[WC] CoTa(110) surface (Cmcm, No. 63), d_slab = 12.7 Å: work function φ = 3.74 eV
[DFT (PBEsol)] Sn₂Ca₆O(111) surface (Fm3̄m, No. 225), d_slab = 5.6 Å: work function φ = 3.26 eV
[DFT-LDA] BaAu3Si (R3m), (11-20) surface, 10.1 Å film (remark: doubtful: the cells may differ in a second way, such as a distortion that only some of them made, so their differences needn't come from the stated change): work function φ = 3.61 eV
[DFT-LDA] ordered Sr₀.₅Ca₀.₅AuSn(112̄0) surface (P3̄m1, No. 164), d_slab = 4.8 Å: work function φ = 3.67 eV
[DFT (r2SCAN)] Ti2Ir3Sn2 (R3m), (11-20) surface, 6.6 Å film: work function φ = 4.34 eV
[hybrid DFT (HSE06)] Cu₂UGe₂(100) surface (I4/mmm, No. 139), d_slab = 4.0 Å: work function φ = 4.41 eV
[r2SCAN+rVV10] NbRu3Ni2Al4 (Amm2), (010) surface, 6.3 Å film: work function φ = 4.90 eV
[DFT (r2SCAN)] AlFe₂(0001) surface (P3̄m1, No. 164), d_slab = 12.7 Å: work function φ = 3.87 eV
[DFT (PBEsol)] NbNiO₄(001) surface (C2/m, No. 12), d_slab = 12.2 Å (remark: doubtful): work function φ = 6.14 eV
[r2SCAN+rVV10] In₅Ni₆Mg(100) surface (C2/m, No. 12), d_slab = 13.1 Å: work function φ = 4.66 eV
[DFT (PBEsol)] PtSc₆Se₅(010) surface (C2/m, No. 12), d_slab = 17.2 Å: work function φ = 3.11 eV
[DFT (r2SCAN)] AlZnRhIr(110) surface (F4̄3m, No. 216), d_slab = 4.2 Å: work function φ = 4.88 eV
[DFT (PBEsol)] ordered Hf₀.₅Zr₀.₅As₀.₅P₀.₅(112̄0) surface (R3m, No. 160), d_slab = 5.5 Å: work function φ = 4.13 eV
[DFT-LDA] Sc₃Se(001) surface (Cmcm, No. 63), d_slab = 8.5 Å: work function φ = 3.17 eV
[DFT (r2SCAN)] TaMoS2Se2, N substituting for S (next to 2 Mo and 1 Ta) in a sheet, 1 in 12 (remark: doubtful): work function φ = 5.95 eV
[DFT (r2SCAN)] Ni₂Fe₇, (0001) film, approx. thickness: 7 Å, orientation: {111} (parent cubic basis), substitution: Ru for outermost Fe (remark: doubtful): work function φ = 4.09 eV
[DFT (r2SCAN)] ScMgS₂(112̄0) surface (R3̄m, No. 166), d_slab = 3.6 Å: work function φ = 2.75 eV
[DFT (r2SCAN)] GaCu₂Ni₃(100) surface (Cmmm, No. 65), d_slab = 3.7 Å: work function φ = 4.83 eV
[HSE03] Pt₂BaSb₂(110) surface (C2/m, No. 12), d_slab = 9.5 Å: work function φ = 3.83 eV
[DFT-LDA] In₂ZnPd₃(101) surface (P4/mmm, No. 123), d_slab = 12.0 Å: work function φ = 4.44 eV
[BEEF-vdW] ordered Hf₁.₅Zr₀.₅Rh(110) surface (P4/mmm, No. 123), d_slab = 6.9 Å: work function φ = 4.04 eV
[PBEsol+D3(BJ)] Bi₂Cu₂O₂SSe (P4mm, No. 99), sheet, 3L (remark: doubtful): work function φ = 6.08 eV
[DFT (r2SCAN)] BaCoNiP2, (100) film, about 8 Å thick, with Sr for the outermost Ba: work function φ = 3.90 eV
[mBEEF] HfScMg, (100) film, with a thickness of about 8 Å: work function φ = 3.31 eV
[hybrid DFT (HSE06)] Ni₆CoHf₂, (001) film, ≈12-Å-thick layer with the outermost Ni substituted by Pd, indices in the ordered crystal's lattice basis (remark: doubtful): work function φ = 4.64 eV
[DFT (r2SCAN)] Fe₃Mn(100) surface (I4/mmm, No. 139), d_slab = 3.4 Å: work function φ = 4.49 eV
[DFT (PBEsol)] Mg4Zn3 (P63/m), (10-11) surface, 7.7 Å film: work function φ = 3.45 eV
[GAM] TaSe4 (P4/mcc), (110) surface, 16.7 Å film: work function φ = 3.81 eV
[DFT (PBEsol)] NiFeY₂Ge₄(010) surface (Amm2, No. 38), d_slab = 10.2 Å (remark: doubtful: the cells may differ in a second way, such as a distortion that only some of them made, so their differences needn't come from the stated change): work function φ = 4.07 eV
[DFT (r2SCAN)] Fe2CuAl3, (110) film, about 8 Å thick, with Ag for the outermost Cu (remark: doubtful): work function φ = 4.54 eV
[HSE03] SrPd4Bi2, (001) film, about 11 Å thick (on the ordered crystal's own axes), with Sn for the outermost Bi: work function φ = 3.95 eV
[DFT-LDA] InPd₈(110) surface (I4/mmm, No. 139), d_slab = 5.9 Å: work function φ = 5.27 eV